Calculated properties

Calculations on the band of the antisymmetric deformation of CH3 bonded to C (2 modes per cell) at the reacting site after the step Hf-O-H* + ZnEt2 → Hf-O-ZnEt* + C2H6 (earlier: HfCl4 binds at O-H and loses Cl as HCl, then H2O replaces the grafted group's Cl with OH, releasing HCl (three times)) on α-cristobalite SiO2(101) surface with 4.9 single silanol groups per nm² (1.6 nm² surface cell) with r2SCAN+rVV10 (remark: not checked against measurements; the product may have lower forms) yield an infrared intensity I_⊥ (per cell, field perpendicular to the surface plane) of 3.3 km/mol.